Within r²SCAN+rVV10, a Cl atom (bonded to W, and to Co of the surface) of intact adsorbed WCl5 on adsorbate-free Co(0001) (coverage 1.19 per nm²) is found to have a d(Cl–W) of 2.39 angstrom, a length of the Cl-Co bond to the substrate of 2.32 angstrom and a height relative to the topmost heavy atom of the surface before adsorption of 2.4 angstrom.